compound  system  method  shortest phosphorus-nickel distance [Å]  shortest phosphorus-aluminum distance [Å]  Bader charge q_B of the P impurity [e]  expansion normal to the boundary relative to the clean boundary [Å]
P_Ni substitution at the Σ3 (111)[11̄0] STGB in CsCl-type NiAl  3.52 solute atoms/nm²  DFT-r2SCAN  2.14  2.42  -1.79  0.12